Simulation summary

a parallel bilayer of boron phosphide sliding from Ab Bc to Ab Ca stacking (sites lettered from the bottom, anions in capitals) was studied in LDA (remark: not checked against measurements), where its E$_{DW}$ (shear wall, FK model) equals 0.826 eV/nm, its tensile domain wall energy (Frenkel-Kontorova model) equals 1.385 eV/nm and its FK-model width of a tensile domain boundary equals 7.53 nm.

Within rev-vdW-DF2, a bilayer of MoSSe (Se-Mo-S from the bottom) on MoSSe (S-Mo-Se from the bottom) sliding from AbA BcB to AbA CaC stacking (at +2% biaxial strain, sites lettered from the bottom, anions in capitals) (remark: not checked against measurements; sensitive to the choice of valence shells) is found to have an E$_{DW}$ (shear wall, FK model) of 0.871 eV/nm, a tensile domain wall energy (Frenkel-Kontorova model) of 1.404 eV/nm and a FK-model width of a tensile domain boundary of 5.85 nm.

bilayer WSSe along the AbA BcB → AbA CaC sliding path (bottom layer S-W-Se, top layer Se-W-S, read upward) (at +4% biaxial strain, sites lettered from the bottom, anions in capitals) was studied in optB86b-vdW (remark: not checked against measurements; sensitive to the choice of valence shells), where its E$_{DW}$ (shear wall, FK model) equals 0.859 eV/nm, its tensile domain wall energy (Frenkel-Kontorova model) equals 1.361 eV/nm and its FK-model width of a tensile domain boundary equals 5.93 nm.

a two-layer H-WTe$_2$ slab in parallel orientation shearing from AbA-BcB to AbA-CaC stacking order (sites lettered from the bottom, anions in capitals) was studied in rev-vdW-DF2 (remark: not checked against measurements; sensitive to the choice of valence shells), where its E$_{DW}$ (shear wall, FK model) equals 0.954 eV/nm, its tensile domain wall energy (Frenkel-Kontorova model) equals 1.476 eV/nm and its FK-model width of a tensile domain boundary equals 5.53 nm.